Computed values

At the DFT (r2SCAN) level, a neutral vacancy on the Se sublattice in Cs2Pd3Se4 [No. 69] (under selenium-rich conditions) shows a formation energy E_f of 2.4 eV.

At the r²SCAN+rVV10 level, a neutral Te vacancy in KBa3InAs2Te2 [P2/m] (Te-rich) shows a formation energy E_f of 4.0 eV.

According to DFT (r2SCAN), a neutral vacancy on the O sublattice in PbIn6Hf(BO3)8 [No. 148] (under oxygen-rich conditions) has a formation energy E_f of 5.1 eV.

At the DFT (r2SCAN) level, a neutral vacancy on the O sublattice in LiLuO2 [No. 141] (under oxygen-rich conditions) shows a formation energy E_f of 7.0 eV.

According to HSE06+D3, a neutral vacancy on the Se sublattice in MoSe2 [No. 160] (under selenium-rich conditions) has a formation energy E_f of 3.3 eV.

According to DFT (r2SCAN), a neutral vacancy on the N sublattice in Ra3GaN3 [No. 62] (under nitrogen-rich conditions) has a formation energy E_f of 0.5 eV.

At the r²SCAN+U level, a neutral vacancy on the O sublattice in NiSc2TiO6 [No. 146] (under oxygen-rich conditions) shows a formation energy E_f of 6.3 eV.

At the DFT (r2SCAN) level, a neutral vacancy on the Pt sublattice in ThPt3Be2 [No. 191] (under platinum-rich conditions) shows a formation energy E_f of 2.8 eV.

At the DFT (r2SCAN) level, a neutral vacancy on the Y sublattice in LuY4Co4Al3 [No. 63] (under yttrium-rich conditions) shows a formation energy E_f of 2.5 eV.

At the DFT (r2SCAN) level, a neutral N vacancy in Li4ScHf2N5 [P21/m] (N-rich) shows a formation energy E_f of 4.4 eV.

At the r²SCAN+rVV10 level, a neutral vacancy on the Cd sublattice in HgCd4TeSe4 [No. 82] (under cadmium-rich conditions) shows a formation energy E_f of 2.9 eV.

At the DFT (PBEsol) level, a neutral O vacancy in Li6Zn6V5SbO24 [P1] (O-rich) shows a formation energy E_f of 2.0 eV.

According to DFT (r2SCAN), a neutral vacancy on the N sublattice in CuTi35N36 [No. 123] (under nitrogen-rich conditions) has a formation energy E_f of 1.2 eV.

According to DFT (r2SCAN), a neutral vacancy on the O sublattice in CsAlGeO4 [No. 28] (under oxygen-rich conditions) has a formation energy E_f of 3.6 eV.

According to r²SCAN+rVV10, a neutral vacancy on the N sublattice in Mn3AlN [No. 221] (under nitrogen-rich conditions) has a formation energy E_f of 1.5 eV.

According to DFT (r2SCAN), a neutral vacancy on the S sublattice in NaLiSc2Hf4S12 [No. 8] (under sulfur-rich conditions) has a formation energy E_f of 3.3 eV.

According to DFT (r2SCAN), a neutral vacancy on the Ti sublattice in LuScTi4Ni8Pd10 [No. 123] (under titanium-rich conditions) has a formation energy E_f of 3.8 eV.

At the DFT (r2SCAN) level, a neutral vacancy on the Ge sublattice in Cr2GeC [No. 63] (under germanium-rich conditions) shows a formation energy E_f of -0.8 eV.

According to r²SCANh, a neutral Se vacancy in Ba4As2Se [I-42d] (Se-rich) has a formation energy E_f of 5.1 eV.

At the DFT (r2SCAN) level, a neutral vacancy on the O sublattice in InSiO2(AsO4) [No. 5] (under oxygen-rich conditions) shows a formation energy E_f of 2.3 eV.

According to DFT (r2SCAN), a neutral vacancy on the Nb sublattice in LuNb3O6 [No. 182] (under niobium-rich conditions) has a formation energy E_f of 3.8 eV.

According to DFT (r2SCAN), a neutral Fe vacancy in FeNi5Rh2 [I4/mmm] (Fe-rich) has a formation energy E_f of 1.9 eV.

At the r²SCAN+rVV10 level, a neutral vacancy on the O sublattice in Li2PbTeO6 [No. 146] (under oxygen-rich conditions) shows a formation energy E_f of 2.0 eV.

According to DFT (r2SCAN), a neutral vacancy on the In sublattice in wolframite InNbO4 (under indium-rich conditions) has a formation energy E_f of 8.8 eV.

According to DFT (r2SCAN), a neutral vacancy on the Sc sublattice in Sc9Co4Ga3 [No. 123] (under scandium-rich conditions) has a formation energy E_f of 0.6 eV.

According to r²SCAN+rVV10, a neutral vacancy on the Cd sublattice in Cs2Cd3S4 [No. 72] (under cadmium-rich conditions) has a formation energy E_f of 2.1 eV.

At the DFT (r2SCAN) level, a neutral vacancy on the O sublattice in PbSc2O4 [No. 62] (under oxygen-rich conditions) shows a formation energy E_f of 5.0 eV.

At the DFT (r2SCAN) level, a neutral Co vacancy in W2CoIr3 [P21/m] (Co-rich) shows a formation energy E_f of 2.2 eV.

At the DFT (r2SCAN) level, a neutral O vacancy in SbB4As3O16 [R3] (O-rich) shows a formation energy E_f of 2.1 eV.

According to DFT (r2SCAN), a neutral vacancy on the C sublattice in TiNbC [No. 156] (under carbon-rich conditions) has a formation energy E_f of 2.5 eV.

At the DFT (r2SCAN) level, a neutral vacancy on the O sublattice in Ag2CuAsO4 [No. 1] (under oxygen-rich conditions) shows a formation energy E_f of 1.7 eV.

At the DFT (r2SCAN) level, a neutral vacancy on the Os sublattice in NbOsSi [No. 62] (under osmium-rich conditions) shows a formation energy E_f of 1.9 eV.